Simulation summary

crystal	symmetry	case	method	remark	highest optical phonon frequency at Γ [cm-1]
TlK4CuO2S	P4/mmm	-	HISS+SOC	without LO-TO splitting	620
RbKBr₂F₂	Cmcm, #63	+3% biaxial strain in the (100) plane, other dimensions held	r²SCAN	without LO-TO splitting	273
LaZrCo₂Ge₂	P3̄m1, #164	-	r²SCAN	without LO-TO splitting	241
Sn₂TaS₃Te₃	P3m1, #156	-	r²SCAN+rVV10	without LO-TO splitting	331